bare (001) face of TiSi$_2$ in the C54 structure (Strukturbericht notation), reaction [C2H5O]* + MoO2Cl2 → Cl* + [C2H5O]MoO2Cl at a full inhibitor layer of ethanol (bound by EtOH → C2H5O* + H*; 5.1 per nm²), surface cell area 1.57 nm², p = 10 Pa
functional: transition-state theory on r2SCAN+rVV10
remark: not checked against measurements; other bonds change too; the slab has a lower form; with estimated vibrations
Arrhenius activation energy of desorption of the gaseous product (400 °C): 0.81 eV
log10 of the prefactor of desorption of the gaseous product in s⁻¹ (400 °C): 19.1
log10 of the rate constant of desorption of the gaseous product in s⁻¹ (400 °C): 13.0

α-cristobalite SiO$_2$(101) surface with 4.9 single silanols/nm², etch step (*O)3Si(SH) + HCl(g) → (*O)2SiCl(SH) + *OH (HCl breaking the Si-O back bond), 1.63 nm² surface cell
functional: rev-vdW-DF2//r2SCAN+rVV10
remark: r2SCAN+rVV10 missed its lab check on barriers
activation barrier (from the adsorbed state): 1.64 eV
transition-state energy (relative to the separated reactants): 1.28 eV
reverse barrier: 0.33 eV

a free-standing (111) film of 5 cation layers cut from monoclinic (P21/c) HfO2, with 1 HCl taken up on each face per 49 Å² cell
functional: r2SCAN+rVV10
remark: not checked against measurements
effective coordination number in cation layer 1 (counted from the surface, mean of both faces): 5.9
effective coordination number in cation layer 2 (counted from the surface, mean of both faces): 6.6
effective coordination number in cation layer 3 (counted from the surface, mean of both faces): 6.8

reaction BC* → B* + C* on Al/Ni-terminated NiAl(110)
functional: harmonic transition-state theory on RPBE//rev-vdW-DF2
remark: the saddle has no imaginary mode on a rigid slab
log10 of the forward rate constant in s⁻¹ (200 °C): -0.6
log10 of the forward rate constant in s⁻¹ (300 °C): 1.8
log10 of the forward rate constant in s⁻¹ (400 °C): 3.5
log10 of the backward rate constant in s⁻¹ (300 °C, per site at unit coverages): 2.7

a Ga dangling bond (backed by two As and one O) near the interface of Al2O3 on cation-terminated In0.5Ga0.5As(001), 0.5 Å into the In0.5Ga0.5As from interface 1, the upper cation-terminated (001) face of In0.5Ga0.5As against Al2O3, total charge +1, reaction: Ga-H + H in a bond of the channel → bare Ga + H2
functional: HSE06 + transition-state theory with a kT/h prefactor
remark: one path at one site in one model; the bonds that change differ from those named; the reactants have a lower arrangement; not checked against measurements
log10 of the zero-point-corrected forward rate per second (at 125 °C): 3.4
log10 of the zero-point-corrected forward rate per second (at 400 °C): 7.5

zircon-type HfSiO$_4$, F–H complex (F$_{\mathrm{O}}$–H$_{\mathrm{i}}$), ground-state structure at each charge state q
functional: r2SCAN
remark: the pair may not be bound; not checked against measurements
transition level above valence band (+2/0): 3.05 eV
pressure coefficient of the transition level's height above the valence band (+2/0): -4 meV/GPa
pressure coefficient of the transition level's depth below the conduction band (+2/0): 28 meV/GPa

tetragonal Pt$_2$Si(103) (I4/mmm), outer planes as cut: Si/Pt/Pt/Si at depths of 0.0/0.4/1.3/1.8 Å, axes: 4.0 × 4.0 × 6.0 Å
functional: r2SCAN+rVV10//rev-vdW-DF2
remark: not checked against measurements
surface energy (at mid-range chemical potentials): 2.10 J/m²

the gas-phase dissociative ionization e⁻ + Zr(NMe2)(OH)3 → Zr(NMe2)(OH)2 + OH⁺ + 2 e⁻
functional: B2GP-PLYP-D3(BJ)//ωB97X-D3(BJ)
remark: not checked against measurements
thermochemical threshold energy at 0 K: 18.28 eV

gaseous TaHCl3⁺, singlet, cation of: trichlorohydridotantalum
functional: ωB97X-D3(BJ)
Ta-H distance: 1.730 Å
Ta-Cl distance (center to ligand): 2.195 Å
Cl-Ta-Cl angle: 114 degrees
Cl-Ta-H angle: 104 degrees

N on O's site in amorphous Ga-Zn oxide (Ga:Zn = 1:1), charge +1, as N bonded to an O, with O bonded to Ga at 1.92 Å, Zn at 2.12 Å, and N bonded to Ga at 1.92 Å, Ga at 1.94 Å, Zn at 1.99 Å
functional: r2SCAN
remark: a learned potential made the glass; the holes would rather be in the valence band
O-N bond length: 1.545 Å
highest harmonic wavenumber of the defect's atoms, with the host held: 786 cm-1
Bader charge of that O: -0.84 e
Bader charge of that N: -0.96 e

bare Ru(0001), reaction [C5HF6O2]* + Ru(EtCp)2 → EtCp* + [C5HF6O2]Ru(EtCp)* (Ru(EtCp)2 = bis(ethylcyclopentadienyl)ruthenium) at a full inhibitor layer of hexafluoroacetylacetone (enol) (bound by Hhfac → C5HO2F6* + ½ H2; 2.5 per nm²), 1.57 nm² cell, gas at 10 Pa
functional: transition-state theory on r2SCAN+rVV10
remark: not checked against measurements; from a constrained structure, not a true saddle; the final products' energy is unknown; with estimated vibrations
log10 of the net rate per site in s⁻¹, ignoring competing reactions (150 °C): -67.0
log10 of the net rate per site in s⁻¹, ignoring competing reactions (250 °C): -54.5
log10 of the net rate per site in s⁻¹, ignoring competing reactions (350 °C): -46.0

F + Re system (two neutral atoms in free space), lowest potential curve found, separated-atom asymptote set to zero
functional: scalar-relativistic Hartree-Fock
remark: not checked against measurements
interaction energy (0.2 Å apart): 10500.9 eV
interaction energy (0.25 Å apart): 6455.5 eV
interaction energy (0.3 Å apart): 4167.7 eV
interaction energy (0.35 Å apart): 2767.8 eV
interaction energy (0.4 Å apart): 1908.1 eV
interaction energy (0.45 Å apart): 1358.2 eV